Simulation summary

PBEsol gives NbTaSi2 [P4/mmm] a theoretical E_g of 0.0 eV.

PBE predicts that Ir₂PtNiSi₄ [Amm2, no. 38] (-3.6% biaxial (010) strain at constant perpendicular cell length) has a theoretical E_g of 0.0 eV.

PBEsol gives GeSi13 [Cm] (-1.5% biaxial strain in the (001) plane) a theoretical E_g of 0.3 eV.

LDA (VWN) predicts that Yb2SO [P4/mmm] has a theoretical E_g of 0.0 eV.

PBEsol predicts that Mn2Co3Pt3 [Pmm2] has a theoretical E_g of 0.0 eV.

RPBE gives TaMoS₃Se [P3m1, no. 156] a theoretical E_g of 0.0 eV.

LDA gives La₂ScAlO₆ [C2/m, no. 12] (+1.5% (100) biaxial strain) a theoretical E_g of 3.8 eV.

HSE06 gives ordered In₀.₆Ga₀.₄P₀.₆As₀.₄ [Imm2, no. 44] (-0.75% (010) biaxial strain) a theoretical E_g of 1.4 eV.

HSE06@PBE predicts that Si₂As₂O [Cmc2₁, no. 36] has a theoretical E_g of 1.7 eV.

vdW-DF gives Ba₃HfPb₂O₉ [P4/mmm, no. 123] a theoretical E_g of 0.0 eV.

LAK gives PbAl2SnO6 [I-42m] a theoretical E_g of 1.0 eV.

WC predicts that Mg2SnSe2Te [P3m1] (at 1.5 GPa) has a theoretical E_g of 0.3 eV.